DFT results

[r²SCAN] silver at the Mo(110)//bcc Ta(110) coincidence interphase boundary, 1 solute per 0.63 nm², 9:8 surface unit cell match, twist angle 19.5°, Ta strain 1.1% and 1.1% (remark: this method missed its lab check; an idealized interface, with no sites tried inside the Ta; an atom of the conductor has entered the other material): change in ideal work of separation per segregant atom, Rice-Wang thermodynamic model, segregant on the Ta fracture surface (negative if embrittling) = -2.80 eV, change in the Griffith work of interfacial separation due to the solute (solute on the Ta fracture surface) = -0.71 J/m^2
[transition-state theory with Eckart tunneling on r2SCAN-D4//ωB97X-D3(BJ)] the gas-phase protolysis Al(C2H5)2(OH) + H2O → Al(C2H5)(OH)2 + C2H6 (remark: the same calculation in ωB97M-V missed its lab check on rates; overstated, as the saddle lies below the reactants): log10(k_∞/cm³ molecule⁻¹ s⁻¹) at 100 °C = -10.2, log10(k_∞/cm³ molecule⁻¹ s⁻¹) at 200 °C = -10.9, log10(k_∞/cm³ molecule⁻¹ s⁻¹) at 300 °C = -11.3, log10(k_∞/cm³ molecule⁻¹ s⁻¹) at 400 °C = -11.6